Relaxed structures from a DFT study of these cases:
- N on Si's site with added H near the interface of nitrided SiO2 on Si(001)
- N on Si's site near the interface of nitrided SiO2 on Si(001)

They can include metastable forms and reference structures, such as a clean host or a free molecule. Learned potentials proposed many of the starting structures, and made any amorphous part.

A periodic cell (H6N10O79Si168), relaxed in r2SCAN:
263
Lattice="12.1738 0 0 0 12.1738 0 0.1774 0.0424 29.7856" pbc="T T T"
O 0.753 5.761 0.155
O 4.866 9.856 0.174
O 7.226 2.571 0.321
Si 10.695 11.727 0.337
Si 1.617 0.285 0.383
Si 8.77 3.047 0.558
Si 4.043 5.377 0.575
Si 10.778 7.87 0.616
Si 6.365 10.379 0.612
Si 5.791 1.903 0.69
O 1.299 3.402 0.659
Si 8.501 6.975 0.731
Si 3.422 9.277 0.726
Si 0.082 6.331 1.582
Si 9.797 1.26 1.747
Si 1.417 2.202 1.768
Si 10.941 9.874 1.815
Si 4.862 3.655 1.923
Si 8.616 4.952 1.904
Si 3.764 7.291 1.888
Si 7.352 8.638 1.89
Si 6.107 0.03 2.031
Si 2.421 10.928 1.982
Si 11.646 1.836 3.122
Si 10.563 5.428 3.11
Si 1.848 6.75 3.14
Si 8.033 0.612 3.24
Si 6.743 4.312 3.22
Si 3.085 2.959 3.272
Si 5.569 7.916 3.25
Si 9.164 9.275 3.251
Si 0.591 10.3 3.26
Si 4.243 11.629 3.325
Si 11.054 3.64 4.546
Si 2.432 4.875 4.503
Si 9.854 7.317 4.459
Si 0.03 0.02 4.556
Si 7.379 2.466 4.564
Si 6.151 6.1 4.614
Si 1.253 8.501 4.599
Si 4.909 9.746 4.595
Si 3.698 1.234 4.713
Si 8.58 11.014 4.679
Si 9.206 3.077 5.922
Si 0.662 4.27 5.932
Si 4.27 5.48 5.896
Si 8.026 6.71 5.891
Si 11.604 7.905 5.93
Si 3.087 9.124 5.944
Si 1.833 0.611 5.981
Si 5.57 1.846 5.978
Si 6.735 10.36 5.976
Si 10.421 11.608 5.993
Si 9.787 1.27 7.325
Si 1.256 2.464 7.317
Si 4.909 3.684 7.297
Si 8.6 4.906 7.299
Si 0.046 6.092 7.299
Si 3.684 7.289 7.295
Si 7.383 8.505 7.298
Si 11.022 9.734 7.299
Si 2.471 10.943 7.31
Si 6.135 12.179 7.337
Si 6.738 4.313 8.647
Si 5.521 7.897 8.645
Si 7.958 0.633 8.682
Si 11.613 1.869 8.686
Si 3.086 3.068 8.673
Si 10.416 5.512 8.684
Si 1.869 6.69 8.675
Si 9.212 9.112 8.671
Si 0.667 10.311 8.675
Si 4.293 11.562 8.674
Si 3.675 1.225 10.009
Si 7.308 2.481 10.014
Si 11.03 3.707 10.046
Si 4.884 9.709 10.022
Si 8.581 10.945 9.989
Si 12.227 12.166 9.977
Si 2.499 4.894 10.067
Si 6.121 6.109 10.057
Si 9.843 7.316 10.1
Si 1.265 8.493 10.066
Si 9.166 3.095 11.328
Si 6.737 10.345 11.315
Si 10.422 11.528 11.323
Si 1.859 0.573 11.355
Si 5.449 1.904 11.382
Si 0.687 4.269 11.439
Si 7.958 6.736 11.393
Si 3.068 9.09 11.443
Si 4.304 5.525 11.475
Si 11.686 7.891 11.527
Si 9.791 1.218 12.575
Si 6.09 12.189 12.599
Si 1.29 2.385 12.711
Si 8.514 4.879 12.726
Si 7.351 8.576 12.742
Si 11.039 9.789 12.805
Si 2.422 10.932 12.754
Si 4.787 3.675 12.854
Si 0.172 6.038 12.933
Si 3.701 7.332 12.908
Si 7.946 0.659 13.845
Si 11.591 1.759 13.968
Si 4.314 11.525 13.971
Si 6.703 4.259 14.124
Si 10.347 5.486 14.072
Si 9.167 9.208 14.093
Si 5.587 8.005 14.193
Si 0.642 10.417 14.249
Si 2.935 3.023 14.25
Si 1.983 6.672 14.467
Si 3.831 1.147 15.321
Si 7.452 2.388 15.337
Si 10.899 3.559 15.272
Si 8.568 11.159 15.306
Si 9.734 7.318 15.383
Si 6.081 6.056 15.485
Si 5 9.93 15.519
Si 12.249 0.155 15.588
H 0.253 3.96 15.65
Si 1.205 8.587 15.656
N 2.611 5.6 15.765
Si 1.758 4.111 16.362
Si 5.803 1.296 16.601
Si 9.413 2.417 16.691
Si 4.032 6.048 16.653
Si 7.854 6.985 16.717
Si 6.66 11.244 16.684
Si 10.163 12.194 16.706
Si 2.018 1.026 16.759
Si 3.223 9.059 16.833
Si 11.352 8.125 16.857
H 10.775 9.497 16.903
O 7.17 8.493 17.033
O 3.913 7.599 17.1
O 1.872 2.63 17.156
O 1.029 4.889 17.668
H 5.577 1.863 17.957
O 2.307 0.13 18.108
O 9.029 3.245 18.089
O 4.059 5.235 18.073
N 9.984 11.359 18.25
N 7.204 10.818 18.346
O 0.447 10.534 18.39
Si 7.038 9.12 18.541
N 3.06 9.636 18.477
Si 1.967 10.906 18.865
Si 8.415 6.705 18.989
Si 8.489 11.676 19.092
Si 0.882 5.176 19.25
Si 11.192 7.473 19.176
O 5.6 8.782 19.151
Si 11.225 10.589 19.213
O 8.203 1.107 19.263
O 8.173 8.303 19.388
Si 8.383 2.708 19.485
O 7.143 5.874 19.522
O 0.437 6.736 19.506
Si 3.753 5.623 19.639
N 9.954 6.216 19.616
Si 4.068 8.784 19.63
O 6.909 3.308 19.845
O 11.858 4.289 19.913
O 3.669 7.227 19.887
O 2.309 4.974 19.998
N 11.007 9.011 20.041
O 11.346 11.704 20.405
Si 6.526 4.753 20.492
O 4.923 4.944 20.54
O 1.946 11.083 20.469
Si 10.43 4.765 20.556
O 8.762 11.158 20.609
N 9.412 3.298 20.757
O 4.007 9.62 21.023
Si 10.088 11.669 21.429
Si 2.901 10.602 21.683
Si 10.754 9.002 21.78
O 7.296 4.993 21.903
O 9.823 0.897 22.09
O 10.684 5.29 22.09
O 9.449 8.168 22.245
Si 9.314 2.408 22.279
O 3.479 11.964 22.327
O 10.483 10.481 22.425
O 12.056 8.466 22.587
O 2.153 9.746 22.815
O 7.851 2.253 23.007
O 5.852 0.524 23.087
O 10.386 3.022 23.301
Si 7.036 5.646 23.36
Si 11.047 4.482 23.45
O 5.44 5.527 23.465
O 7.433 7.211 23.516
Si 4.32 0.331 23.579
O 0.47 4.379 23.603
Si 0.941 9.1 23.638
Si 8.739 8.167 23.715
Si 7.003 1.245 23.976
O 2.905 5.254 24.043
O 3.869 1.782 24.181
O 8.381 9.653 24.292
O 7.8 4.777 24.498
O 7.942 0.088 24.552
O 1.429 7.894 24.596
O 0.347 10.245 24.599
Si 1.584 4.629 24.733
Si 4.386 5.436 24.657
H 9.642 7.541 24.675
O 10.38 5.091 24.791
O 4.179 11.403 24.758
O 10.286 11.435 25.108
O 6.212 1.971 25.237
Si 8.726 10.996 25.152
Si 4.653 2.467 25.457
O 4.686 4.09 25.509
O 4.545 6.795 25.516
O 1.908 3.293 25.573
Si 9.016 4.669 25.574
Si 11.659 10.915 25.77
O 1.051 5.636 25.858
O 5.378 9.392 25.911
Si 0.889 7.215 25.963
O 9.124 3.184 26.221
O 11.498 7.464 26.236
Si 4.368 10.649 26.158
Si 5.283 7.866 26.483
O 0.354 12.066 26.495
O 2.985 9.99 26.714
O 8.338 10.774 26.706
O 8.769 5.693 26.779
O 6.759 7.362 26.822
N 3.8 2.05 26.922
O 11.272 9.899 26.96
Si 2.314 2.933 27.099
O 1.712 7.754 27.233
O 9.223 8.224 27.291
O 4.855 11.739 27.27
Si 10.823 8.414 27.35
O 10.819 1.524 27.491
Si 8.179 7.007 27.481
Si 9.414 2.3 27.562
H 7.281 1.379 27.709
Si 2.872 8.726 27.737
Si 12.254 0.854 27.773
N 8.245 1.08 27.803
O 1.18 2.016 27.755
O 4.307 7.954 27.779
Si 4.218 0.84 28.068
O 2.351 4.249 28.07
Si 8.435 11.581 28.111
O 9.522 3.334 28.828
O 11.365 8.071 28.819
O 9.854 11.363 28.893
O 2.952 0.408 28.987
O 5.353 1.464 29.036
O 7.986 6.728 29.049
O 7.289 10.906 29.036
H 5.129 5.614 29.2
O 2.563 9.182 29.243
N 0.214 0.109 29.354
Si 2.101 4.696 29.628

A periodic cell (H6N10O79Si168, charge -1, net moment 1 μB), relaxed in r2SCAN:
263
Lattice="12.1738 0 0 0 12.1738 0 0.1774 0.0424 29.7856" pbc="T T T"
O 0.733 5.762 0.129
O 4.864 9.864 0.166
O 7.22 2.597 0.297
Si 10.706 11.716 0.328
Si 1.626 0.283 0.372
Si 8.769 3.047 0.565
O 1.279 3.399 0.629
Si 4.022 5.383 0.553
Si 10.769 7.89 0.598
Si 6.367 10.373 0.603
Si 5.789 1.917 0.67
Si 8.489 7 0.721
Si 3.418 9.287 0.716
Si 0.065 6.34 1.558
Si 9.791 1.254 1.732
Si 1.405 2.207 1.747
Si 10.935 9.88 1.816
Si 4.847 3.665 1.901
Si 8.602 4.97 1.882
Si 3.744 7.296 1.869
Si 7.341 8.646 1.896
Si 6.104 0.039 2.002
Si 2.416 10.933 1.971
Si 11.634 1.847 3.102
Si 10.544 5.449 3.093
Si 1.826 6.762 3.122
Si 8.021 0.622 3.22
Si 6.727 4.332 3.196
Si 5.544 7.925 3.237
Si 9.15 9.291 3.247
Si 0.584 10.312 3.25
Si 3.066 2.977 3.25
Si 4.234 11.649 3.299
Si 9.835 7.334 4.449
Si 12.191 0.034 4.535
Si 7.363 2.483 4.534
Si 11.036 3.654 4.525
Si 2.41 4.889 4.487
Si 6.126 6.112 4.599
Si 1.228 8.511 4.587
Si 4.878 9.765 4.566
Si 3.682 1.251 4.689
Si 8.558 11.032 4.663
Si 5.554 1.871 5.948
Si 9.186 3.087 5.897
Si 0.638 4.288 5.918
Si 4.246 5.498 5.883
Si 7.999 6.731 5.871
Si 11.575 7.928 5.924
Si 3.061 9.145 5.925
Si 6.697 10.389 5.939
Si 1.814 0.632 5.958
Si 10.406 11.621 5.964
Si 6.11 0.032 7.306
Si 9.773 1.272 7.295
Si 1.229 2.478 7.3
Si 4.885 3.697 7.279
Si 8.57 4.917 7.267
Si 12.188 6.112 7.285
Si 3.655 7.313 7.275
Si 7.341 8.544 7.255
Si 10.987 9.762 7.292
Si 2.441 10.965 7.287
Si 7.947 0.629 8.647
Si 6.719 4.319 8.624
Si 5.496 7.932 8.611
Si 9.143 9.164 8.64
Si 4.267 11.597 8.639
Si 11.582 1.879 8.667
Si 3.059 3.083 8.652
Si 10.37 5.533 8.656
Si 1.837 6.723 8.656
Si 0.636 10.349 8.661
Si 12.198 0.019 9.989
Si 3.639 1.241 9.994
Si 7.315 2.465 9.969
Si 10.983 3.719 10.01
Si 2.463 4.914 10.031
Si 6.098 6.136 10.005
Si 9.75 7.358 10.029
Si 1.223 8.533 10.044
Si 4.857 9.753 9.983
Si 8.532 10.971 10.019
Si 5.471 1.864 11.314
Si 9.138 3.101 11.32
Si 6.673 10.35 11.35
Si 10.385 11.573 11.347
Si 1.827 0.627 11.376
Si 0.626 4.314 11.383
Si 4.288 5.557 11.401
Si 7.908 6.747 11.378
Si 11.565 7.951 11.418
Si 3.052 9.146 11.397
Si 9.8 1.271 12.624
Si 1.277 2.481 12.716
Si 4.879 3.677 12.693
Si 8.483 4.89 12.709
Si 6.02 12.189 12.655
Si 12.207 6.13 12.768
Si 3.63 7.36 12.818
Si 7.269 8.55 12.768
Si 10.969 9.795 12.793
Si 2.384 10.962 12.76
Si 7.92 0.665 13.844
Si 11.613 1.85 14.036
Si 10.315 5.452 14.04
Si 3.061 3.213 14.052
Si 6.683 4.244 14.102
Si 9.1 9.189 14.101
Si 4.209 11.582 14.084
Si 1.861 6.607 14.166
Si 5.474 7.955 14.211
Si 0.594 10.386 14.236
Si 3.726 1.338 15.349
Si 7.414 2.378 15.345
Si 8.497 11.149 15.305
Si 11.012 3.663 15.419
Si 9.664 7.264 15.357
Si 5.957 5.977 15.518
Si 1.165 8.469 15.529
Si 12.205 0.13 15.562
H 0.622 5.084 15.576
Si 4.89 9.859 15.586
N 0.225 4.372 16.202
Si 5.74 1.302 16.601
Si 10.111 0.025 16.682
Si 9.383 2.462 16.668
Si 7.798 6.897 16.72
Si 6.579 11.221 16.692
Si 1.926 0.97 16.806
O 2.832 4.674 16.782
Si 11.328 8.054 16.794
Si 3.122 8.81 16.846
H 10.774 9.433 16.909
Si 4.075 5.714 16.984
O 7.175 8.438 17.012
O 3.555 7.25 17.091
Si 1.436 4.023 17.36
O 1.563 2.4 17.554
H 5.582 1.862 17.973
O 2.411 12.087 17.976
O 8.977 3.235 18.107
N 9.966 11.329 18.223
O 0.441 10.479 18.339
N 7.186 10.783 18.347
O 4.555 5.367 18.502
Si 7.046 9.077 18.51
N 3.005 9.431 18.498
Si 1.975 10.77 18.812
Si 8.435 6.657 19.01
Si 11.254 7.391 19.113
O 5.59 8.705 19.079
Si 8.48 11.646 19.08
Si 11.219 10.538 19.156
O 8.199 1.078 19.29
Si 1.011 5.064 19.43
O 0.513 6.643 19.416
O 8.185 8.268 19.365
Si 8.382 2.682 19.511
N 10.004 6.163 19.609
O 7.224 5.849 19.694
Si 4.103 8.771 19.681
O 6.926 3.281 19.958
Si 3.928 5.672 19.967
N 11.048 8.945 19.987
O 11.948 4.288 20.18
O 2.454 5.026 20.213
O 3.76 7.269 20.195
O 1.958 11.048 20.411
O 11.358 11.654 20.352
Si 10.442 4.756 20.625
O 8.775 11.123 20.597
Si 6.617 4.72 20.659
N 9.448 3.263 20.769
O 5.037 4.961 20.919
O 4.111 9.754 20.982
Si 10.116 11.631 21.392
Si 2.923 10.637 21.639
Si 10.798 8.961 21.721
O 7.439 4.924 22.047
O 9.872 0.855 22.08
O 10.588 5.301 22.173
O 9.488 8.143 22.208
Si 9.362 2.367 22.283
O 3.434 12.012 22.317
O 10.527 10.439 22.378
O 12.103 8.442 22.542
O 2.202 9.727 22.756
O 7.899 2.211 23.018
O 5.847 0.537 23.06
O 10.43 2.983 23.315
Si 11.04 4.465 23.487
O 5.52 5.582 23.539
Si 7.119 5.628 23.459
Si 4.314 0.35 23.556
O 0.474 4.412 23.591
O 7.554 7.18 23.602
Si 0.976 9.108 23.587
Si 8.848 8.157 23.708
Si 7.009 1.226 23.965
O 2.949 5.23 24
O 3.873 1.797 24.17
O 8.454 9.635 24.283
O 7.913 0.044 24.549
O 0.371 10.279 24.517
O 7.802 4.744 24.628
H 9.817 7.577 24.631
O 1.447 7.93 24.589
Si 1.616 4.633 24.699
Si 4.408 5.443 24.665
O 4.194 11.408 24.729
O 10.402 5.035 24.861
Si 8.759 10.988 25.136
O 10.307 11.47 25.069
O 6.218 1.961 25.222
Si 4.664 2.469 25.447
O 1.91 3.292 25.545
O 4.699 4.091 25.514
O 4.498 6.799 25.544
Si 9.044 4.631 25.658
Si 11.682 10.92 25.707
O 1.13 5.654 25.83
O 5.396 9.392 25.885
Si 0.93 7.225 25.951
Si 4.387 10.654 26.129
O 9.136 3.135 26.264
O 11.537 7.419 26.253
Si 5.294 7.868 26.47
O 0.381 12.043 26.471
O 3.004 9.996 26.686
O 8.387 10.76 26.693
O 6.772 7.33 26.767
N 3.8 2.048 26.904
O 8.81 5.658 26.867
O 11.281 9.874 26.865
Si 2.31 2.929 27.074
O 1.749 7.761 27.223
O 9.236 8.205 27.241
O 4.867 11.743 27.246
Si 10.835 8.406 27.316
O 10.822 1.462 27.488
Si 8.182 7.005 27.473
Si 9.429 2.252 27.598
O 1.177 2.005 27.722
Si 2.9 8.745 27.725
Si 12.271 0.823 27.755
N 8.254 1.043 27.849
H 7.29 1.351 27.81
O 4.345 7.99 27.784
Si 4.225 0.841 28.049
O 2.337 4.242 28.048
Si 8.457 11.54 28.112
O 9.559 3.3 28.845
O 11.359 8.127 28.804
O 9.876 11.31 28.887
O 2.961 0.41 28.972
O 5.366 1.469 29.009
O 7.941 6.802 29.044
O 7.302 10.851 29.014
H 5.1 5.622 29.171
O 2.569 9.209 29.222
N 0.228 0.089 29.338
Si 2.082 4.696 29.604

A periodic cell (H6N10O79Si168), relaxed in r2SCAN:
263
Lattice="12.1738 0 0 0 12.1738 0 0.1774 0.0424 29.7856" pbc="T T T"
O 0.753 5.777 0.143
O 4.859 9.871 0.169
O 7.212 2.615 0.296
Si 10.695 11.74 0.338
Si 1.611 0.306 0.373
Si 8.762 3.068 0.552
O 1.3 3.414 0.631
Si 4.037 5.405 0.563
Si 10.772 7.899 0.621
Si 6.36 10.388 0.611
Si 5.78 1.931 0.662
Si 8.495 7.005 0.744
Si 3.416 9.297 0.73
Si 0.084 6.358 1.571
Si 9.789 1.283 1.739
Si 1.411 2.229 1.757
Si 10.938 9.901 1.828
Si 4.857 3.683 1.909
Si 8.618 4.978 1.902
Si 3.759 7.314 1.89
Si 7.347 8.665 1.906
Si 6.104 0.061 2.007
Si 2.414 10.958 1.973
Si 11.637 1.879 3.111
Si 10.562 5.472 3.114
Si 1.84 6.789 3.141
Si 8.023 0.651 3.231
Si 6.737 4.35 3.211
Si 3.077 3.003 3.26
Si 5.558 7.952 3.259
Si 9.155 9.317 3.262
Si 0.588 10.343 3.265
Si 4.235 11.676 3.305
Si 11.053 3.683 4.547
Si 2.431 4.918 4.504
Si 9.855 7.367 4.474
Si 0.026 0.071 4.552
Si 7.379 2.51 4.556
Si 6.149 6.137 4.616
Si 1.249 8.546 4.604
Si 4.891 9.8 4.582
Si 3.698 1.282 4.7
Si 8.569 11.064 4.68
Si 9.204 3.122 5.923
Si 0.662 4.32 5.935
Si 4.269 5.529 5.902
Si 8.021 6.758 5.897
Si 11.602 7.972 5.95
Si 3.08 9.184 5.949
Si 1.833 0.67 5.971
Si 5.568 1.904 5.968
Si 6.707 10.427 5.961
Si 10.414 11.666 5.988
Si 6.131 0.075 7.336
Si 9.79 1.318 7.335
Si 1.261 2.515 7.321
Si 4.913 3.734 7.303
Si 8.6 4.949 7.305
Si 0.043 6.146 7.301
Si 3.684 7.348 7.293
Si 7.358 8.579 7.27
Si 11.025 9.82 7.32
Si 2.468 11.014 7.312
Si 5.522 7.96 8.642
Si 9.167 9.212 8.637
Si 7.954 0.689 8.69
Si 11.62 1.923 8.692
Si 3.09 3.124 8.679
Si 6.742 4.354 8.663
Si 10.414 5.564 8.687
Si 1.865 6.761 8.671
Si 0.673 10.429 8.707
Si 4.288 11.65 8.674
Si 3.672 1.299 10.045
Si 7.331 2.524 10.042
Si 11.04 3.75 10.049
Si 9.765 7.409 10.02
Si 1.247 8.577 10.046
Si 4.896 9.797 9.998
Si 8.584 11.021 10.02
Si 0.087 0.111 10.064
Si 2.495 4.956 10.055
Si 6.13 6.168 10.053
Si 6.733 10.389 11.34
Si 5.474 1.92 11.406
Si 9.197 3.131 11.355
Si 0.688 4.36 11.436
Si 4.304 5.592 11.449
Si 7.965 6.764 11.404
Si 11.564 8.034 11.4
Si 3.071 9.211 11.392
Si 10.421 11.643 11.368
Si 1.889 0.763 11.49
Si 6.104 0.036 12.668
Si 9.88 1.323 12.677
Si 8.608 4.926 12.746
Si 12.123 6.185 12.716
Si 4.918 3.763 12.823
Si 3.682 7.439 12.82
Si 7.347 8.593 12.754
Si 11.008 9.871 12.803
Si 2.417 11.017 12.773
Si 1.34 2.625 12.917
Si 7.988 0.698 13.878
Si 1.699 6.959 14.031
Si 4.305 11.503 14.044
Si 11.633 1.981 14.149
Si 6.82 4.241 14.108
Si 9.164 9.225 14.111
Si 10.423 5.38 14.154
Si 5.563 7.988 14.191
Si 0.615 10.526 14.261
Si 3.224 3.201 14.377
H 1.951 5.791 14.885
Si 9.766 7.283 15.323
Si 8.575 11.174 15.329
Si 3.862 1.172 15.372
Si 7.473 2.387 15.405
Si 6.18 6.027 15.459
Si 12.263 0.24 15.626
Si 11.255 3.718 15.646
Si 1.111 8.633 15.578
Si 4.964 9.826 15.601
N 3.144 4.289 15.858
Si 4.134 5.594 16.52
Si 5.823 1.277 16.643
Si 9.481 2.528 16.632
Si 10.163 0.084 16.718
Si 7.934 6.969 16.705
Si 6.652 11.215 16.709
Si 2.095 0.875 16.838
O 3.52 7.07 16.843
Si 3.151 8.707 16.755
Si 11.322 8.081 16.857
O 7.29 8.493 17.001
H 10.705 9.43 16.985
Si 2.344 3.908 17.316
O 2.098 2.362 17.642
H 5.577 1.816 18.01
O 1.185 4.82 17.967
O 2.486 11.948 17.99
O 9.049 3.243 18.108
O 3.751 4.826 18.13
N 10.002 11.353 18.246
N 2.984 9.268 18.422
O 0.438 10.425 18.362
N 7.214 10.78 18.375
Si 7.069 9.082 18.509
Si 1.993 10.631 18.794
Si 8.4 6.651 18.994
O 5.583 8.678 18.974
Si 8.514 11.643 19.094
Si 11.173 7.442 19.198
Si 11.225 10.554 19.195
O 8.228 1.067 19.273
O 8.134 8.239 19.416
Si 8.418 2.663 19.473
Si 0.87 5.187 19.526
O 7.121 5.801 19.508
N 9.936 6.175 19.645
O 0.42 6.738 19.644
Si 4.099 8.615 19.567
Si 3.73 5.436 19.749
O 3.805 7.027 19.786
O 6.933 3.229 19.855
N 10.984 8.984 20.04
O 11.848 4.277 20.101
O 2.291 4.941 20.29
O 2.012 10.876 20.392
O 11.391 11.658 20.397
Si 6.567 4.664 20.5
O 4.945 4.758 20.535
Si 10.368 4.751 20.632
O 8.8 11.128 20.612
N 9.401 3.267 20.782
O 4.049 9.433 20.967
Si 10.129 11.645 21.421
Si 2.956 10.447 21.631
Si 10.757 8.982 21.781
O 7.302 4.96 21.912
O 9.869 0.874 22.084
O 10.57 5.296 22.165
O 9.452 8.153 22.248
Si 9.317 2.367 22.292
O 3.535 11.821 22.259
O 10.509 10.461 22.428
O 12.062 8.44 22.58
O 2.205 9.627 22.787
O 7.846 2.198 22.997
O 5.857 0.452 23.061
O 10.369 2.996 23.33
O 5.421 5.543 23.429
Si 7.025 5.633 23.361
Si 4.32 0.247 23.532
Si 10.997 4.469 23.497
O 7.434 7.193 23.506
O 0.428 4.405 23.605
Si 0.955 9.07 23.629
Si 8.746 8.14 23.718
Si 6.991 1.191 23.96
O 2.881 5.258 24.007
O 3.847 1.703 24.116
O 8.397 9.623 24.302
O 7.764 4.764 24.514
O 7.939 0.051 24.55
Si 4.367 5.416 24.622
O 1.403 7.878 24.62
O 0.39 10.263 24.552
Si 1.567 4.63 24.717
H 9.643 7.498 24.671
O 4.158 11.348 24.733
O 10.348 5.054 24.852
Si 8.746 10.974 25.148
O 10.302 11.423 25.07
O 6.178 1.92 25.199
Si 4.616 2.414 25.395
O 4.664 4.038 25.419
O 1.904 3.285 25.536
O 4.534 6.749 25.52
Si 8.966 4.644 25.608
Si 11.678 10.905 25.73
O 1.065 5.62 25.87
O 5.353 9.362 25.907
Si 0.872 7.194 25.987
O 9.062 3.152 26.232
Si 4.348 10.625 26.15
O 11.478 7.409 26.261
Si 5.257 7.838 26.484
O 0.353 12.051 26.484
O 2.964 9.973 26.712
O 8.373 10.765 26.706
O 8.718 5.663 26.815
O 6.735 7.348 26.828
N 3.777 2.029 26.875
O 11.275 9.866 26.893
Si 2.301 2.929 27.07
O 4.836 11.73 27.249
O 1.683 7.748 27.256
O 9.207 8.206 27.267
Si 10.806 8.403 27.338
O 10.798 1.5 27.463
Si 8.154 7.003 27.493
Si 9.394 2.28 27.571
O 1.153 2.025 27.718
Si 2.852 8.718 27.746
Si 12.241 0.849 27.755
N 8.232 1.06 27.836
H 7.266 1.361 27.792
O 4.278 7.931 27.775
Si 4.209 0.842 28.043
O 2.356 4.242 28.048
Si 8.443 11.562 28.117
O 9.53 3.326 28.822
O 11.34 8.117 28.821
O 9.864 11.343 28.893
O 2.942 0.431 28.97
O 5.346 1.484 29.001
O 7.291 10.875 29.024
O 7.966 6.764 29.065
H 5.127 5.65 29.193
O 2.556 9.19 29.248
N 0.208 0.123 29.343
Si 2.101 4.71 29.604
